Computed values

Q: What does r²SCAN give for a Zn atom (bonded to 5 O; to 4 O without the defect; 2.50 Å from the defect) at interstitial H (charge -1; as a hydroxyl; nearest metals Zn at 2.5 Å, Ga at 2.5 Å, Ga at 2.6 Å, Ga at 2.6 Å and Ga at 2.8 Å) in amorphous Ga-Zn oxide (Ga:Zn = 5:1) (remark: not checked against measurements; a learned potential made the glass; metals trap two of the electrons; without the cell's charged background, about 0.2 eV higher per unit of positive charge; with the core hole its sign may differ)?
A: The initial-state ΔBE(Zn 1s) vs. the Zn mean in the defect-free film is -0.15 eV and the initial-state zinc 1s core-electron binding energy minus that of the same atom without the defect is -0.56 eV.

Task: estimate the harmonic transition-state theory on rev-vdW-DF2 result for the reaction Co(iPr-amd)2* → Co(CH3CH(CH2)NC(CH3)NCH(CH3)CH3)(iPr-amd)* + H* on Co/Si-terminated CoSi(100) precovered with 5.1 Cl per nm² (1.56 nm² cell, iPr-amd: N,N'-diisopropylacetamidinate) (remark: this method missed its lab check on clean surfaces' barriers; the surface itself rearranges; the layer rearranges into a higher form than its reference, and a lower one may exist; may be too fast, as any rise to the separated fragments isn't counted).
Answer: log10 γ (reaction probability per gas-phase collision with the surface, no blocking by the layer, 300 °C) -8.8

Q: What does HISS + one-dimensional multiphonon theory with HSE06 coupling give for W on Ge's site in diamond-cubic Ge (Fd-3m) (net spin 2 μB at charge 0 and 1 μB at charge -1) (remark: the spin is unsure; other routes probably dominate; such values missed their lab check badly, and real capture can be far faster)?
A: The direct MPE electron capture cross section at 300 K (initial charge 0) is 1.6e-19 cm².

Task: estimate the GGA-PBEsol result for the band of the scissor of CH2 bonded to C and Ru (mixed with the C-C stretch of CH2 bonded to C and Ru; 2 modes per cell) at the reacting site after the step Ru(dmbd)(CO)3 → Ru(dmbd)(CO)2* + CO* (dmbd = 2,3-dimethylbutadiene) on clean Mo(110) surface (1.1 nm² cell) (remark: not checked against measurements; the product may have lower forms).
Answer: infrared band strength per cell for out-of-plane polarisation 0.2 km/mol

Task: estimate the HSE06 on r2SCAN geometries result for an In atom (bonded to 6 O; to 5 O without the defect; 3.60 Å from the defect) at interstitial H (charge -1; as H on metal; nearest metals Ga at 1.7 Å, In at 2.2 Å, In at 2.8 Å, Ga at 2.9 Å and Ga at 3.1 Å) in amorphous indium gallium oxide with an atomic In:Ga ratio of 2:1 (remark: such values missed their lab check, which had only other elements; a learned potential made the glass; the structure isn't a minimum in HSE06; usually not the lowest form at this charge).
Answer: quadrupole coupling constant C_Q of ¹¹⁵In -182 MHz

Task: estimate the transition-state theory with Eckart tunneling on PW6B95-D3(BJ)//ωB97X-D3(BJ) result for the gas-phase reaction Hf(CH3)2Cp2 + HOSiH2OSiH2OH → Hf(OSiH2OSiH2OH)(CH3)2Cp + CpH (path: direct proton transfer from the second OH; second reactant: a molecular model of a pair of neighbouring silanols; surface modeled: silica) (remark: not checked against measurements; part of the path wasn't followed, so the barrier may be higher).
Answer: log10(k∞/cm³ molecule⁻¹ s⁻¹) at 100 °C -24.0, log10(k∞/cm³ molecule⁻¹ s⁻¹) at 200 °C -22.7, log10(k∞/cm³ molecule⁻¹ s⁻¹) at 300 °C -21.8 and log10(k∞/cm³ molecule⁻¹ s⁻¹) at 400 °C -21.1

Task: estimate the r2SCAN+rVV10 result for hexagonal La2O3(0001), originally bare, after O-to-Br substitution of 5.8 O per nm² at 2 Br per replaced O (1.20 nm² cell) (remark: a rebuilt layer, which a real surface needn't reach).
Answer: mean atoms-in-molecules (AIM) charge on added Br attached to 4 La and sitting more than 0.6 Å below the highest of them -0.74 e and average Br-La bond length for added Br bonded to 4 La (at least one of them more than 0.6 Å above the Br) 3.213 angstrom

Task: estimate the HSE result for H interstitial near the 4H-SiC(11-20)/nitrided SiO2 interface (1.4 Å into the amorphous SiO2 from interface 1, bonded to 1 N at charge +1, bonded to 1 Si at charge -1, Fermi level at the VBM of 4H-SiC, against H2 molecules) (remark: one site in one model; not checked against measurements).
Answer: defect formation energy in charge state -1 3.86 eV

Task: estimate the rev-vdW-DF2//r2SCAN+rVV10 result for the etch step *OH + *OH → *O + H2O(g) (H2O forming from OH and a neighbouring OH; once the site has reacted with 2 HBr) on bare monoclinic ZrO2(001) (1.07 nm² cell) (remark: not checked against measurements; a higher saddle may lie on the way; the initial surface may have a lower form; the product is barely a minimum; the saddle covers only a later part of the step; the saddle covers only part of the step; the surface is metastable, as it has a lower form).
Answer: reverse barrier from the adsorbed products 0.01 eV

Task: estimate the r2SCAN+rVV10 result for the reaction O-H* + InMe3 → O-InMe2* + CH4 (first ligand exchange) on amorphous Al2O3 with 7.2 OH/nm² (1.11 nm² cell) (remark: one patch of a glass that a learned potential made).
Answer: zero-point energy correction to the activation energy from the adsorbed state -0.11 eV, ΔE_ZPE of the TS with respect to the separated reactants -0.03 eV, zero-point correction to E_ads before reaction 0.07 eV and change in zero-point energy from the separated reactants to the separated products 0.06 eV

Task: estimate the PBE0-D3(BJ)//ωB97X-D3(BJ) result for the post-reaction complex of the gas-phase silylation Ta(N(CH3)2)5 + Si2H6 → Ta(N(CH3)2)4(SiH3) + SiH3N(CH3)2 (singlet) (remark: not checked against measurements).
Answer: enthalpy at 298 K with respect to the infinitely separated reactants 0.5 kJ mol⁻¹

Task: estimate the PBE0-D3(BJ) on r2SCAN+rVV10 geometries result for the reaction Si-O + HBr → Si-Br + H-O of one molecule with one Si-O bond in Hf2Si2O5N2 (amorphous) (lowest found in a search over such bonds) (remark: barely checked against measurements; a learned potential made the glass; probably about 0.2 eV too low, to judge by coupled cluster on molecules; the search is unsure in glasses with a metal; the molecule may have easier ways to react; the attacked bond doesn't fully break).
Answer: energy of the transition state with respect to the separated reactants (free molecule and glass) 0.72 eV

Task: estimate the RPBE result for diffusion of the pair of substitutional Ag and a vacancy on Si sites along the (114)[1-10] symmetric tilt grain boundary in C11b WSi2 (remark: not checked against measurements; may be too low, as the bulk's cell is small).
Answer: E_seg relative to the same defect in bulk WSi2 (negative = bound) -3.56 eV

Task: estimate the HSE result for Mo on Ti's site in rutile TiO2 (P42/mnm) (net spin 0 μB at charge +2 and 1 μB at charge +1) (remark: depends on the cell's size).
Answer: configuration coordinate displacement ΔQ for the +2/+1 transition 2.87 amu^½ Å and peak atomic displacement for the +2/+1 charge-state pair 0.15 angstrom

Q: What does GGA-PBEsol give for Hf0.5Zr0.5O2:Sr (Pca2₁, 3.12% cation-site substitution, 1.56% of O sites vacant for charge balance) ((001) film at +1% biaxial strain, one quasi-random Zr16Hf15SrO63 cell, uniform polarization reversal with the polar and spacer layers swapping roles) (remark: not checked against measurements)?
A: The activation barrier for ferroelectric switching is 28.3 meV per formula unit, the relative energy of the reversed state (initial state = 0, dopants not redistributed) is 15.9 meV per formula unit and the Ps = ΔP/2 along the c axis is 46.4 μC cm⁻².

Q: What does DD-PBE0 give for Cl_O in amorphous In-Ga-Zn-O (In:Ga:Zn = 5:1:3) (mean over sites) (remark: a learned potential made the glass; not checked against measurements; the sites that gave a value needn't be typical; some of the neutral vacancies are shallow in r2SCAN, and may ionise in a larger cell)?
A: The Fermi level, counted upwards from the conduction band minimum, at which the ion takes two electrons and parts into a neutral O vacancy and a distant ion (charge +1) is 0.26 eV.

Task: estimate the PW6B95-D3(BJ)//ωB97X-D3(BJ) result for the gas-phase addition MoO2Cl2 + SiCl(CH3)3 → MoO(Si(CH3)3(O))Cl3 (remark: not checked against measurements).
Answer: enthalpy change of the reaction at 298 K -33.9 kJ mol⁻¹

Task: estimate the RPBE on r2SCAN geometries result for Ir substituting for Rh (IrRh) in cubic RhAl (No. 221) (rich limits set by the pure elements or spontaneous vacancies, ignoring other compounds) (remark: not checked against measurements).
Answer: solution energy of Ir under Rh-rich conditions, relative to bulk Ir 0.03 eV and solution energy of Ir under Al-rich conditions, relative to bulk Ir -1.55 eV

Task: estimate the r²SCAN result for O interstitial near the amorphous Al2O3/amorphous InGaZn4O7 interface (6.7 Å into the amorphous InGaZn4O7 from interface 1, bonded to 2 O at charge +2, bonded to 1 Ga + 1 In + 2 Zn at charge -2, Fermi level at the VBM of amorphous InGaZn4O7, against O2 molecules) (remark: one site in one model; not checked against measurements).
Answer: defect formation energy in charge state +2 0.67 eV, defect formation energy in charge state +1 0.51 eV, defect formation energy in charge state 0 0.59 eV, defect formation energy in charge state -1 1.39 eV and defect formation energy in charge state -2 1.70 eV

Task: estimate the rev-vdW-DF2 result for Cl at a subsurface interstitial site of Si-terminated IrSi(011) (axes b < a < c, 1.3 Cl atoms/nm², most stable site up to 2.15 Å deep) (remark: a host atom moved far off its site; metastable, as a structure with a displaced host atom lies over 1 eV lower).
Answer: vibrational wavenumber of Cl in the frozen host (lowest of its three modes) 241 cm-1, Cl vib. freq. (fixed host, 2nd highest of 3 modes) 304 cm-1 and highest of the three Cl normal-mode frequencies in a rigid host 327 cm-1

Q: What does HSE give for Ni_ad on free-standing puckered single-layer SnS (remark: the same atoms are lower as another defect; a hybrid suits the metal reservoir poorly; not checked against measurements)?
A: The E_f(q = 0), μ_Ni = μ(fcc Ni) is 1.06 eV.

Task: estimate the HSE result for Ga substituting for Mg (GaMg) in cubic MgO (No. 225) (net spin 1 μB at charge 0 and 0 μB at charge -1) (remark: one charge is never the lowest (negative U)).
Answer: acceptor ionization energy (0/-) 5.45 eV and E_CBM - E(0/-) 1.09 eV

Task: estimate the rev-vdW-DF2 on r2SCAN+rVV10 geometries result for one He atom in GeSe (amorphous) (at one cell's bottleneck, in a ring of 11 Ge and 8 Se atoms, centred 2.29 Å from the nearest atom of the undisturbed glass, closest contact He to Ge 2.53 Å) (remark: not checked against measurements; a learned potential made the glass).
Answer: gas permeation barrier, taken as the maximum insertion energy along the easiest path through the glass with respect to the free gas 0.76 eV and activation energy for diffusion, from the most stable site to the top of the easiest path through the glass 0.67 eV

Q: What does r2SCAN with a full core hole give for a random O atom in a-InGaZnO (In:Ga:Zn = 2:2:1) (defect-free) (remark: such values missed their lab check; a learned potential made the glass)?
A: The O K-edge XAS centroid (528–548 eV, 1 eV broadening, calibrated to the measured ZnO peak), averaged over the 4 sites bonded to 3 In and 1 Ga is 538.33 eV, the O K-edge XAS centroid (528–548 eV, 1 eV broadening, calibrated to the measured ZnO peak), averaged over the 6 sites bonded to 3 In and 1 Zn is 538.36 eV, the O K-edge XAS centroid (528–548 eV, 1 eV broadening, calibrated to the measured ZnO peak), averaged over the 13 sites bonded to 1 In and 2 Ga is 538.63 eV, the O K-edge XAS centroid (528–548 eV, 1 eV broadening, calibrated to the measured ZnO peak, averaged over the 3 O sites bonded to 1 In, 2 Ga and 1 Zn) is 538.74 eV, the O K-edge XAS centroid (528–548 eV, 1 eV broadening, calibrated to the measured ZnO peak, averaged over the 8 O sites bonded to 1 In, 1 Ga and 1 Zn) is 538.51 eV and the O K-edge XAS centroid (528–548 eV, 1 eV broadening, calibrated to the measured ZnO peak, averaged over the 3 O sites bonded to 1 In, 1 Ga and 2 Zn) is 538.33 eV.

Task: estimate the rev-vdW-DF2 result for Al(C2H5)3* on Al/Ni-terminated NiAl(110) bearing 2.4 pre-adsorbed 1-dimethylamino-2-propoxide (dmap) ligands per nm² (1.64 nm² cell, dmap: 1-dimethylamino-2-propoxide) (remark: it may split as it lands; the layer has a lower arrangement that the search missed).
Answer: d(Al–C) in the adsorbate 1.98 angstrom and d(C–C) in the adsorbate 1.54 angstrom

Q: What does PBEsol on r2SCAN geometries give for Ge on Ta's site in amorphous Ta40W35Si25 (mean over sites) (remark: not checked against measurements; a learned potential made the glass; only 2 sites gave a value)?
A: The formation energy of the substitutional atom, bulk Ge and Ta references is 1.12 eV.

Q: What does r²SCAN give for Hf0.5Zr0.5O2 (polar orthorhombic, Pca2_1) co-doped with Al on 3.12% and Gd on 3.12% of cation sites, with charge-compensating vacancies on 1.56% of the O sublattice (stress-free, one quasi-random Hf15Zr15AlGdO63 cell, uniform polarization reversal with the polar and spacer layers swapping roles) (remark: not checked against measurements; another path to the same state is lower)?
A: The activation barrier for ferroelectric switching is 64.7 meV per formula unit.

Task: estimate the r²SCAN result for an O atom (bonded to 3 In; to 4 In without the defect; 1.62 Å from the defect) at interstitial H (charge +1; as a hydroxyl; nearest metals Zn at 2.4 Å, In at 2.6 Å, In at 2.7 Å, In at 2.8 Å and Zn at 2.8 Å) in amorphous indium zinc oxide with an atomic In:Zn ratio of 5:1 (remark: such values missed their lab check; a learned potential made the glass).
Answer: ¹⁷O quadrupolar coupling constant C_Q 3.88 MHz and electric field gradient asymmetry parameter 0.46

Q: What does GGA-PBEsol give for the step running along the [1-12] direction on the (110) facet of cubic Ir (No. 225) (unreconstructed, one layer high, from the vicinal (11 9 -1) surface with terraces 11.1 Å wide, for the Ir atom with 6 neighbours within 3.25 Å)?
A: The displacement Δz from the ideal bulk site along the outward normal of the vicinal surface is -0.20 angstrom, the mean bond strain with respect to the bulk crystal is -3.8 % and the centre of gravity of the occupied d states referenced to the Fermi energy is -2.84 eV.

Q: What does r²SCAN give for the S–Fe complex (SN–FeGa) in wurtzite GaN (in its lowest form at each charge) (remark: not checked against measurements)?
A: The relaxation volume in charge state 0 is 13.4 Å^3, the formation energy sensitivity to equibiaxial tensile strain in the (001) plane for the defect with charge 0, ∂E_form/∂ε is -269 meV/%, the strain sensitivity of the defect formation energy under [100] uniaxial tensile stress, signed minimum over orientations (q = 0) is -98 meV/% and the highest slope of formation energy vs. tensile strain among defect orientations, uniaxial stress along [100], charge 0 is -87 meV/%.

Task: estimate the rev-vdW-DF2 result for adsorbed Al(CH3)2ClI on the Al/Cu-terminated (001) facet of the η2 phase of CuAl (lattice parameters a > c > b).
Answer: sum of net atomic Bader charges over the adsorbate -0.87 e, work function change upon adsorption at one adsorbate per 1.23 nm² 0.17 eV and upper end of the adsorbate's harmonic vibrational spectrum 3014 cm-1

Task: estimate the HSE06 (partly with r2SCAN force constants) + T-matrix and Boltzmann transport result for Cr substituting for B (CrB) in c-BP (charge -1, no free-carrier scattering) (remark: the same calculation in r2SCAN missed its lab check on dopants that give free carriers; from a small supercell, whose images affect the defect strongly).
Answer: defect density threshold for 10% suppression of κph at T = 300 K 1.4e+18 cm⁻³ and defect density threshold for 50% suppression of κph at T = 300 K 3.2e+19 cm⁻³